We ran r2SCAN+rVV10 on chromium tungsten fluoride (CrWF₆) (R3̄, no. 148) and found that its energetic preference for ferromagnetism over the lowest-lying alternative ordering is 15 meV per magnetic atom.
We ran r2SCAN on BaThI6 (R3) and found that its atomic volume is 53.6 Å³ per atom.
When yttrium zinc silicide (YZnSi) (P6₃/mmc, no. 194) is calculated with r2SCAN, the shear modulus μ is 67 GPa and the E is 161 GPa.
When MoOCl (P21/m) is calculated with r2SCAN+rVV10, the maximum magnetic moment on an individual atom is 1.40 Bohr magnetons, the magnetization is 0.00 T and the energetic preference for ferromagnetism over the lowest-lying alternative ordering is -184 meV per magnetic atom.